First-principles data

Crystal & Symmetry & Functional & Cohesive energy E_coh from ACFDT-RPA [eV per atom] \\
\hline
monoclinic Al2InP3 & Cc, #9 & the RPA on formation and cohesion (on r2SCAN's orbitals) & 3.80 \\